compound  symmetry  case  experiment  theory  result
Rb₂AgBiBr₆  No. 225  -  -  HSE06  theoretical minimum direct energy gap 3.25 eV; D_calc 4.40 g/cm3
Mg₅BeN₄  No. 6  -  -  r2SCAN  net magnetic moment μ 0.0 μB/atom
Tl₅ScO₄  No. 11  -  -  r2SCAN+rVV10  net magnetic moment μ 0.0 μB/atom
ReAlGe  No. 107  -  -  r2SCAN  compression modulus 207 GPa
(H3O)Na2(HF)2(HF2)F2  C2/m  -  -  r2SCAN+rVV10  D_calc 1.98 g/cm3; decomposition energy (negative if stable) 32 meV per atom; cohesive energy (E_coh) 3.57 eV/atom
rock-salt tin telluride  No. 225  -  bulk modulus = 43.5 GPa (cubic, 300 K)  r2SCAN+rVV10  compression modulus 47 GPa
Ag₂HgI₄ (silver tetraiodomercurate)  No. 82  -  -  r2SCAN+D4  formation energy from the elements -0.3 eV/atom
CdI2-type vanadium(II) chloride  -  -  formation enthalpy = -443 kJ/mol (hexagonal)  r2SCAN+rVV10  formation energy from the elements -1.8 eV/atom
half-Heusler FeZrTe  -  -  -  r2SCAN+rVV10  net magnetic moment μ 0.0 μB/atom
Li2IrAuZn2  P-3m1  -  -  r2SCAN  D_calc 10.56 g/cm3; decomposition energy (negative if stable) 34 meV per atom; cohesive energy (E_coh) 3.16 eV/atom; electronic density of states at the Fermi level N(E_F) 0.27 per eV per atom
CsCrTe₂  No. 166  -  -  r2SCAN+rVV10  modulus of rigidity (G) 22 GPa; Young's modulus 55 GPa
ThTe2Se  Pmmn  no spin  -  r2SCAN  formation energy from the elements -1.4 eV/atom
K₃MnO₄ (potassium hypomanganate)  No. 121  metal: K  -  r2SCAN+U  reduction potential vs. K 0.66 V; Q_red (first step, K uptake) 113 mAh/g; oxidation potential vs. K metal 2.82 V; first-step K extraction capacity 170 mAh/g
elpasolite K₂LiAlF₆  -  -  -  r2SCAN  formation energy from the elements -3.5 eV/atom
YCuAl  No. 189  -  -  r2SCAN  D_calc 5.22 g/cm3; decomposition energy (negative if stable) -64 meV per atom; cohesive energy (E_coh) 4.35 eV/atom; electronic density of states at the Fermi level N(E_F) 0.60 per eV per atom
NaLi₂AlH₆  No. 147  -  -  r2SCAN  net magnetic moment μ 0.0 μB/atom
Li₂MnO₃  No. 71  -  -  r2SCAN  net magnetic moment μ 0.0 μB/atom
alpha-dicobalt silicide  -  -  density = 7.46 g/cm³ (X-ray)  PBEsol  D_calc 7.88 g/cm3; electronic density of states at the Fermi level N(E_F) 0.84 per eV per atom
TlZnVO₄  No. 9  -  -  r2SCAN  average volume per atom 17 Å³/atom
RbBiZrS₄  No. 62  -  -  r2SCAN+rVV10  D_calc 4.74 g/cm3; decomposition energy (negative if stable) 8 meV per atom; cohesive energy (E_coh) 4.41 eV/atom
Mn₂GeO₄ (manganese orthogermanate)  No. 227  -  -  r2SCAN+U  highest magnetic moment on any atom 4.22 μ_B; saturation magnetic polarisation J_s 0.00 T; E(lowest non-FM order) − E(FM) -56 meV per magnetic atom
Cs2TaCl6  Fm-3m  -  -  PBE  D_calc 3.63 g/cm3; decomposition energy (negative if stable) -4 meV per atom; cohesive energy (E_coh) 3.74 eV/atom; electronic density of states at the Fermi level N(E_F) 1.07 per eV per atom
KNiPt₃O₈  No. 166  -  -  r2SCAN+U  formation energy from the elements -1.0 eV/atom
InPaF₆  No. 67  -  -  HSE06, on r2SCAN's cells  HSE06 gap pressure coefficient ∂E_g/∂p -210.4 meV per GPa; derivative of the HSE06 energy gap with respect to the logarithm of the volume 4.63 eV
ordered inverse spinel magnesium orthotitanate  -  -  Mg2TiO4 (Fd-3m): formation enthalpy = -2164 kJ/mol, or -3.2041 eV/atom (298 K)  r2SCAN  formation energy from the elements -3.2 eV/atom
SrCa₂Bi₂  No. 164  -  -  PBE  D_calc 5.03 g/cm3; decomposition energy (negative if stable) -23 meV per atom; cohesive energy (E_coh) 2.99 eV/atom
Cs₂CuVS₄  No. 70  gap: HSE06, wavelength: 589, thickness: 500  -  r2SCAN+rVV10 with independent particles and HSE06's gap  high-frequency dielectric constant ε_∞ in the independent-particle approximation 4.90
Zr₂FeB₃  No. 194  -  -  r2SCAN  average volume per atom 13 Å³/atom
DyCuSb₂  No. 129  -  -  r2SCAN  formation energy from the elements -0.7 eV/atom
BPS₃  No. 19  start: r²SCAN  -  GW (G0W0 from r2SCAN)  theoretical bandgap 4.0 eV
Bi₂Ru₂O₇ (bismuth ruthenate)  No. 227  -  -  PBEsol  D_calc 9.03 g/cm3; electronic density of states at the Fermi level N(E_F) 0.17 per eV per atom
ZrGe2O6  P-31m  -  -  PBE  net magnetic moment μ 0.0 μB/atom